Formula & Symmetry & Case & Method & QS(Au) [mm/s] & Main component Vzz of the EFG tensor at Au [×10²¹ V/m²] & EFG asymmetry parameter η at the Au site \\
\hline
RbAuS & Cmcm & 197Au Mössbauer spectrum & r2SCAN+rVV10 & -5.83 & -54.9 & 0.07 \\